Simulation summary

| Crystal | Symmetry | Method | Volume [Å³/atom] |
|---|---|---|---|
| Ru3Pd3Al5Ga | Cmm2 | DFT-PBEsol | 13.6 |